DFT results

We ran r2SCAN on the (0 0 1) Sm5Ir2 surface (space group C2/c, No. 15) (SmIr-terminated, with Sm beneath) and found that its E_surf is 1.2 J/m^2.